First-principles data

[HISS] V_N–H complex near the SiO2/GaN(1-100) interface, distance from interface 1 into the GaN: 0.5 Å (remark: one site in one model; the defect moves or rebonds away from this site; includes a wider rearrangement of the stack; its depth differs with its charge; not checked against measurements): energy of reaction for passivation, with the atomic chemical potential fixed by H2 molecules and EF at the centre of the GaN band gap (negative if energy is released) = -0.58 eV
[HISS] H-decorated O vacancy near the interface of amorphous HfO2 on amorphous InGa3Zn2O8, 2.0 Å from interface 1 on the amorphous HfO2 side (remark: one site in one model; includes a wider rearrangement of the stack; a lower structure may be missing; the passivant doesn't stay bonded at the defect; its depth differs with its charge; not checked against measurements): passivation reaction energy at the midgap Fermi level of amorphous InGa3Zn2O8, chemical potential set by H2 molecules (negative if exothermic) = -2.08 eV